Ni5Au [P4/mmm] by BEEF-vdW => elastic constant C13 144.4 GPa, elastic constant C33 180.5 GPa, elastic constant C44 90.31 GPa, largest spin moment on one atom 0.662 μB, Poisson's ratio (Hill average) 0.340, longitudinal speed of sound in a polycrystal 4.679 km/s
Li3TaS3Te [R3m, no. 160] by DFT-LDA => elastic constant C13 8.84 GPa, elastic constant C33 12.34 GPa, elastic constant C44 9.48 GPa, Poisson's ratio (Hill average) 0.305, longitudinal speed of sound in a polycrystal 2.301 km/s, transverse speed of sound in a polycrystal 1.219 km/s
Ta5Fe [P4/mmm, no. 123] by HSEsol => elastic constant C13 158.3 GPa, elastic constant C33 286.5 GPa, elastic constant C44 57.23 GPa, largest spin moment on one atom 2.347 μB, Poisson's ratio (Hill average) 0.353, longitudinal speed of sound in a polycrystal 4.210 km/s
Al5PAs4 [I-4, no. 82] by GGA-PBEsol => elastic constant C13 56.69 GPa, elastic constant C33 111.7 GPa, elastic constant C44 52.95 GPa, Poisson's ratio (Hill average) 0.270, Vickers hardness (empirical estimate) 6.148 GPa, longitudinal speed of sound in a polycrystal 6.112 km/s